HSE06 + SOC predicts that electrons in VOF3 (space group P21/c) (remark: The electrons are so heavy that they may hop rather than move in bands, which the calculation assumes) has a 600 K Seebeck coefficient when doped to 1e+18 carriers per cubic centimeter of -834 uV/K, a 600 K Seebeck coefficient when doped to 1e+19 carriers per cubic centimeter of -635 uV/K, a 600 K Seebeck coefficient when doped to 1e+20 carriers per cubic centimeter of -436 uV/K and a 600 K Seebeck coefficient when doped to 1e+21 carriers per cubic centimeter of -235 uV/K.
r2SCAN + SOC predicts that mobile electrons in K2SnO2 (space group P212121, No. 19) has a 600 K Seebeck coefficient when doped to 1e+18 carriers per cubic centimeter of -703 uV/K, a 600 K Seebeck coefficient when doped to 1e+19 carriers per cubic centimeter of -505 uV/K, a 600 K Seebeck coefficient when doped to 1e+20 carriers per cubic centimeter of -311 uV/K and a 600 K Seebeck coefficient when doped to 1e+21 carriers per cubic centimeter of -133 uV/K.